First-principles data

When orthorhombic perovskite CaHfO3 is calculated with HSE, the net spin moment is 0.00 μ_B/atom.
We ran HSE on GaAsS3 in Cmc21 and found that its calculated energy band gap is 2.04 eV.
We ran HSE on Zn2GeAs2I2 in P-4m2 and found that its calculated energy band gap is 1.25 eV.
We ran r2SCAN+rVV10 on BaTe2O6 in Cmcm and found that its mass per unit volume is 6.24 g/cm^3, its signed distance to the hull of all other phases (positive above) is -27 meV per atom and its cohesive energy per atom is 4.45 eV atom⁻¹.
We ran HSE06+D3 on YNbOTe2 in R-3m and found that its calculated energy band gap is 0.00 eV.
When orthorhombic GeS in Pnma is calculated with HSE06 with spin-orbit coupling where it matters, over all directions, the conduction-band effective mass is 0.22 mₑ.
We ran r²SCAN on BeSiS3(100) in P-42m and found that its surface energy per unit area is 0.29 J m-2.
We ran r²SCAN on ZnSiN2 in I-42d and found that its modulus of rigidity is 128 GPa and its elastic modulus (E) is 321 GPa.
When CaHfS3 in Pnma is calculated with HSE, the calculated energy band gap is 2.32 eV.
We ran r²SCAN on PdPtCu6 in Fm-3m and found that its mass per unit volume is 11.39 g/cm^3, its signed distance to the hull of all other phases (positive above) is -4 meV per atom, its cohesive energy per atom is 4.28 eV atom⁻¹ and its density of states at the Fermi level is 0.38 per eV per atom.
When ScNiZnSn in F-43m is calculated with GGA-PBEsol, the mass per unit volume is 7.47 g/cm^3, the signed distance to the hull of all other phases (positive above) is 144 meV per atom and the density of states at the Fermi level is 0.37 per eV per atom.
We ran r2SCAN+rVV10 on LiBaN in P42/mmc and found that its modulus of rigidity is 18 GPa and its elastic modulus (E) is 47 GPa.